Simulation summary

## PbFCl-type FLaSe
PET-MAD-S 1.6 (machine-learned potential) results
elastic constant C44: 31.96 GPa
Poisson's ratio (Hill average): 0.317
longitudinal speed of sound in a polycrystal: 4.462 km/s
transverse speed of sound in a polycrystal: 2.308 km/s
elastic Debye temperature: 280.2 K

## As$_{6}$BaMg$_{8}$ [R$\bar{3}$]
DFT-LDA results
hole mass (harmonic mean over directions): 0.220 m_e

## F$_{6}$TaTl [R$\bar{3}$m]
CAM-B3LYP+SOC results
calculated smallest direct gap: 9.225 eV

## CoPtSe4 [P2/m], +1.5% uniaxial strain along [010]
r²SCAN results
density of states within about 0.2 eV of the Fermi level: 0.284 states/eV per atom